Computed values

Crystal & Theory & Remark & Closest N separation at the energetically most favourable adsorption site [angstrom] & Perpendicular height over the clean surface's highest atom, in the most favorable site [angstrom] & Bader charge in the most favourable adsorption site [e] & Hirshfeld spin moment (absolute value) of the adsorbed atom at its global-minimum adsorption site [μ_B] \\
\hline
single Si adatom on clean ZrN(100) & r²SCAN+rVV10 & the program warned about an electronic state & 1.85 & 1.63 & -0.32 & 0.00 \\
isolated Ga adatom on θ-TaN (0001) whose next N sites are all taken by NH & rev-vdW-DF2 & an idealized termination & 2.22 & 0.51 & 0.61 & 0.00 \\